{"formula": "MgIr5Ga4", "sg": "P4/mmm", "xc": "DFT-r2SCAN", "Ir 5d orbital occupancy per atom": 8.2, "iridium 5d band centre (filled states only, Fermi level at zero) [eV]": -3.28, "Ga 4s orbital occupancy per atom": 1.0, "gallium 4s band centre (filled states only, Fermi level at zero) [eV]": -8.50, "Ga 4p orbital occupancy per atom": 2.2, "gallium 4p band centre (filled states only, Fermi level at zero) [eV]": -5.29}
{"formula": "V4IrGaC2", "sg": "#187", "xc": "DFT-r2SCAN", "Ga 4p orbital occupancy per atom": 2.3, "gallium 4p band centre (filled states only, Fermi level at zero) [eV]": -3.67, "C 2p orbital occupancy per atom": 3.3, "carbon 2p band centre (filled states only, Fermi level at zero) [eV]": -4.76}